{"formula": "distorted cubic TaN(100) without adsorbates", "case": "surface Ta atom (bonded to 5 N, and to Si of the adsorbate; 0.6 Å below the adsorbate-free surface's top heavy atom) beside reacted SiMe3Cl (split into C3H9Si (on Ta) and Cl (on Ta)), coverage 0.65 × 10¹⁴ cm⁻²", "xc": "r2SCAN on r2SCAN+rVV10 geometries", "remark": "the thin slab distorts; the surface is metastable, as it has a lower form; other products may be lower", "Bader atomic charge q(Ta) in the electronic ground state [e]": 1.79, "atoms-in-molecules (AIM) charge on Ta with the core vacancy present and its charge counted [e]": 1.23}